First-principles data

According to B2GP-PLYP-D3(BJ)//ωB97X-D3(BJ), the gas-phase dissociative ionization e⁻ + Mo(NtBu)H2 → MoH2 + NtBu⁺ (rearranged) + 2 e⁻ (remark: not checked against measurements) has a thermodynamic energy threshold E_thr at 0 K of 10.80 eV.